With HISS, we obtain for As on Ga's site with added H near the interface of Al2O3 on As-terminated In0.5Ga0.5As(001) (5.5 Å below the upper Al2O3/As-terminated In0.5Ga0.5As(001) interface (interface 1), in the In0.5Ga0.5As) (remark: one site in one model; a metastable level in HSE06; the same calculation in HSE06 missed its lab check) a transition level above valence band of In0.5Ga0.5As (0/-1) of 0.80 eV.